Computed values

compound & functional & remark & static dielectric constant ε0 \\
\hline
amorphous Zr51Pb29Ti20 oxide & r²SCAN & a learned potential made the glass & 22.7 \\
Si–Al–O–N glass (23.7 at.% Si, 17.9 at.% Al, 26.9 at.% O and 31.6 at.% N) & r²SCAN & a learned potential made the glass & 8.08 \\